Calculated properties

crystal; system; functional; remark; ΔE‡_elec(gas) contribution to ΔG‡ (25 °C) [kJ/mol]; implicit solvation term in ΔG‡ (25 °C) [kJ/mol]; zero-point vibrational energy (ZPVE) contribution to the Gibbs energy of activation at 25 °C [kJ/mol]; thermal enthalpy part of the Gibbs energy barrier at 25 °C [kJ/mol]; -TΔS term in the Gibbs free energy barrier at 25 °C [kJ/mol]
Si-Si bond-breaking attack of OH⁻(aq) on the Si(OH)₃-SiH₂SiH₃ cluster model of silicon; 1 M etchant, 3 more waters treated explicitly, associative channel; ωB97M-V/SMD//B3LYP-D4; this method missed its lab check; 24.4; 21.3; -3.3; -2.4; 6.5
aqueous cleavage of the Al-N bond of Al(OH)2(H2O)-NHAl(OH)2(H2O) (a cluster model of AlN) by NH2OH (by its O); 3 additional explicit H₂O, etchant at 1 mol L⁻¹, path starting with binding of the new group at the metal center; ωB97M-V/SMD//B3LYP-D4; "this method missed its lab check; the metal has fewer neighbors than in many solids, so may react far more easily than its film; the metal may hold too few waters; ωB97M-V's barriers on metals are below measured ones; forms with a further bridge, which can be much lower, were left out"; 56.9; -3.4; 0.0; -4.0; 10.2